Calculated properties

Within HSE06 hybrid DFT, BaMoO₃ (space group No. 194) is found to have a mean density of states in a window of roughly ±0.4 eV centred on EF of 0.313 states/eV per atom.